DFT results

PW91 predicts that a 2D sheet of MgI2 (magnesium diiodide) has a lowest optical phonon at the zone centre (negative if imaginary) of 58.85 cm⁻¹.
PBEsol predicts that CdSiN2 (R3m, rhombohedral) (remark: doubtful: it includes the strain energy of another functional's geometry) has a formation energy of -0.2 eV/atom.